{"formula": "W diffusion along the (21-31) twin boundary in hcp Ru", "xc": "RPBE", "remark": "the same calculation in r2SCAN missed its lab check", "W_Ru–V_Ru pair migration barrier along [1̄21̄3̄] [eV]": 1.82, "migration barrier of the pair of substitutional W and a vacancy on Ru sites (in the plane, perpendicular to [-12-1-3]) [eV]": 1.82, "E_m of the W interstitial/interstitialcy along [1̄21̄3̄] [eV]": 1.43, "migration barrier of the W interstitial or interstitialcy (in the plane, perpendicular to [-12-1-3]) [eV]": 1.82}